Crystal & Case & Method & Remark & Peak cross-section of the O K-edge absorption (1st of 3 peaks) [Mb] & Peak cross-section of the O K-edge absorption (2nd of 3 peaks) [Mb] & Peak cross-section of the O K-edge absorption (3rd of 3 peaks) [Mb] \\
\hline
amorphous-phase InGaZnO$_4$ & O atom (neighbours Ga at 1.91 Å (which has 4 O), In at 2.21 Å (4 O), In at 2.33 Å (6 O), In at 2.42 Å (6 O); 1.95 Å from the defect) at an O vacancy (charge +2; the missing O was bonded to 3 In and 1 Zn; nearest metals In at 2.2 Å, Zn at 2.3 Å, In at 2.4 Å, In at 2.6 Å and Ga at 3.1 Å), 1 eV broadening applied, energy calibrant: measured ZnO peak & LAK with a full core hole on r²SCAN geometries & not checked against measurements; a learned potential made the glass & 1.19 & 0.46 & 0.41 \\